Compound; System; Functional; Remark; Result
interstitial O atom in the vicinity of the SiO2/Si3N4 interface; 2.9 Å into the amorphous Si3N4 from interface 1, bonded to 2 Si at charge +1, bonded to 2 Si at charge -2, Fermi level at the VBM of amorphous Si3N4, against O2 molecules; HSE06; "one site in one model; includes a wider rearrangement of the stack; not converged with the cell's size; not checked against measurements"; formation energy for a defect charge of -1 -0.12 eV
an interstitial N2 molecule in amorphous In-Zn oxide (In:Zn = 1:2); at a site beside a void where it rests at charge 0 as an N2 molecule, with N bonded to no metal, and N bonded to no metal, Fermi level at the conduction band minimum, against N2 gas; HSE06 (relaxed in HSE06); "a learned potential made the glass; not checked against measurements; without dispersion; one site in one model"; energy of formation for charge state 0 1.62 eV
N on O's site in amorphous Ga2O3; at an O site originally bonded to Ga at 1.83 Å, Ga at 1.91 Å, Ga at 1.92 Å, Fermi level at the conduction band minimum, against ½N2 and ½O2; r²SCAN; "a learned potential made the glass; not checked against measurements, and a related check on crystals missed; a single hole may be bound too weakly; one site in one model"; energy of formation for charge state 0 4.39 eV
interstitial O in amorphous In-Ga-Zn-O with an In:Ga:Zn atomic ratio of 2:3:1; at a site where it rests at charge 0 as a peroxide ion, with O bonded to Ga at 1.93 Å, In at 2.18 Å, In at 2.41 Å, and O bonded to Ga at 2.04 Å, Ga at 2.25 Å, Fermi level at the conduction band minimum, against ½O2; HSE06; "a learned potential made the glass; not checked against measurements, and a related check on crystals missed; one site in one model"; "energy of formation for charge state 0 1.07 eV; energy of formation for charge state -2 -1.33 eV"
substitutional chlorine impurity (Cl_O) in amorphous In-Ga-Zn-O of composition In:Ga:Zn = 1:1:4; averaged over sites, Fermi level at E_C, chemical potentials from ½Cl2 and ½O2; HSE06; "a learned potential made the glass; not checked against measurements"; energy of formation for charge state +1 1.49 eV
interstitial O in amorphous In-Ga-Zn-O with an In:Ga:Zn atomic ratio of 1:3:2; at a site where it rests at charge 0 as a peroxide ion, with O bonded to Ga at 1.96 Å, Zn at 2.13 Å, and O bonded to Ga at 1.94 Å, Ga at 2.19 Å, Fermi level at the conduction band minimum, against ½O2; r²SCAN; "a learned potential made the glass; not checked against measurements, and a related check on crystals missed; one site in one model"; "energy of formation for charge state 0 0.48 eV; energy of formation for charge state -2 -1.30 eV"
self-trapped holes (a peroxide at charge +2) in amorphous InGaZnO4 of low density (5.53 g/cm³); on atoms within a few Å of an O site at the top of the valence band, originally bonded to Ga at 1.82 Å, Zn at 2.03 Å, In at 2.05 Å, Fermi level at the conduction band minimum, against the perfect film; HISS; "a learned potential made the glass; not checked against measurements, and a related check on crystals missed; one site in one model"; energy of formation for charge state +2 4.16 eV
AlH3Cl on the Al/Sc-terminated (111) surface of Al3Sc; -; RPBE//rev-vdW-DF2; "the same calculation in rev-vdW-DF2 missed its lab check; some starts fell apart, so it may be short-lived"; formation energy referenced to solid Al and gas-phase HCl and H2 -1.22 eV
cyclo-CH(O)CHCHCHCH adsorption structure on Ir(211); -; optB88-vdW//rev-vdW-DF2; the same calculation in rev-vdW-DF2 missed its lab check; formation energy taking H2O(g), CH4(g) and H2(g) as reference states 3.89 eV
RuI_ads on ruthenium (0001); -; r2SCAN+rVV10//rev-vdW-DF2; "the same calculation in rev-vdW-DF2 missed its lab check; a pose with a barely broken bond is lower; some starts fell apart, so it may be short-lived"; formation energy referenced to solid Ru and gas-phase HI and H2 -0.87 eV
MoO2(CH3)Cl_ads on molybdenum (110); -; rev-vdW-DF2; this method missed its lab check; E_form (ref. Mo(s), CH4(g), HCl(g), H2O(g), H2(g)) -3.56 eV
CH3CCHCCH2* on Si-terminated NiSi2(111); -; optB88-vdW//rev-vdW-DF2; the same calculation in rev-vdW-DF2 missed its lab check; E_f (vs. CH4(g), H2(g)) 4.54 eV